Calculated properties

When a carbon–strontium defect pair (C(O)–Sr(Hf)) in ordered Hf0.5Zr0.5O2 in Pc (C1-symmetry defect of charge 0 at a 3-fold coordinated oxygen site, polar orthorhombic structure with alternating (001) layers of hafnium and zirconium) is calculated with HSE06 at r²SCAN's lattice (remark: the structure may be metastable in r2SCAN), the average C–O bond length over 2 bonds to the defect C is 1.483 Å.